Simulation summary

| formula | system | method | remark | common logarithm of the net per-site reaction rate in s⁻¹ at 150 °C, competition from other reactions ignored | common logarithm of the net per-site reaction rate in s⁻¹ at 250 °C, competition from other reactions ignored | common logarithm of the net per-site reaction rate in s⁻¹ at 350 °C, competition from other reactions ignored |
|---|---|---|---|---|---|---|
| non-crystalline SiO₂ with 4.1 surface OH groups per square nanometer | reaction O-H* + Hf(MeCp)2Me2 → O-Hf(MeCp)2Me* + CH4 (Hf(MeCp)2Me2 = dimethylbis(methylcyclopentadienyl)hafnium) at a full inhibitor layer of acetic acid (bound by AcOH + OH* → C2H3O2* + H2O; 3.4 per nm²), 1.45 nm² cell, gas at 10 Pa | transition-state theory on optB88-vdW//r2SCAN+rVV10 | not checked against measurements; a spectator ligand has slipped on or left its metal; one patch of a glass that a learned potential made; the slab has a lower form; with estimated vibrations | -8.2 | -7.0 | -6.2 |